Calculated properties

Compound & Case & Theory & Remark & Activation energy for migration of the Al–vacancy pair on Cu sites along [-101] [eV] & Activation energy for migration of the Al–vacancy pair on Cu sites along [1-21] [eV] & E$_m$ of the Al interstitial/interstitialcy along [-101] [eV] & E$_m$ of the Al interstitial/interstitialcy along [1-21] [eV] \\
\hline
Al diffusion along the coincidence interface of Cu(111) with Ru(0001) & matched at 13:12 surface cells, rotated by 16.1°, Ru strained by -2.7% and -2.7% & r²SCAN & this method missed its lab check; an idealized interface & 0.87 & 0.87 & 0.45 & 0.45 \\